Formula	Symmetry	Case	Functional	E_ads(O) from HSE06 [eV]	E_ads(S) from HSE06 [eV]	Difference in adsorption energies (O minus S) at the HSE06 level [eV]
SrGe2	Pnma	(001) surface	the study of adsorption in HSE06 (starting from r2SCAN's structures)	0.03	-0.60	0.63
Sc2Te3	Fddd	(001) surface	the study of adsorption in HSE06 (starting from r2SCAN+rVV10's structures)	0.22	-0.16	0.38